DFT results

At the transition-state theory on r²SCAN+rVV10 level, the reaction O-H* + SiMe3(NMe2) → O-SiMe3* + HNMe2 (SiMe3(NMe2) = (dimethylamino)trimethylsilane) on a-MoO<sub>3</sub> with 4.1 OH/nm² (Mo native oxide model) (surface cell area 1.46 nm², p = 10 Pa) (remark: this method missed its lab check on sticking probabilities; a lower, reacted state exists; an electron probably moves on adsorption; from a constrained structure, not a true saddle; one patch of a glass that a learned potential made; the adsorbed molecule is an ion; with estimated vibrations) shows an Arrhenius activation energy of the reaction from the adsorbed state at 250 °C of 0.34 eV, a log10 of the first-order pre-exponential factor for reaction of the adsorbed species in s⁻¹ at 250 °C of 10.6 and a log k (base 10, k in s⁻¹) for the surface reaction from the adsorbed state at 250 °C of 7.3. According to LAK on r²SCAN geometries, a Zn atom (bonded to 4 O; 3.65 Å from the defect) at an O vacancy holding two H (charge 0; as two H on metals; the missing O was bonded to 2 Ga and 1 Zn; nearest metals Zn at 1.7 Å, Ga at 2.0 Å, Ga at 2.7 Å, Zn at 2.8 Å and Zn at 3.5 Å) in underdense amorphous InGaZnO<sub>4</sub> of density 5.24 g/cm³ (remark: such values missed their lab check; a learned potential made the glass; includes a lasting rearrangement of the glass) has a zinc-67 quadrupolar coupling C_Q of 34.9 MHz.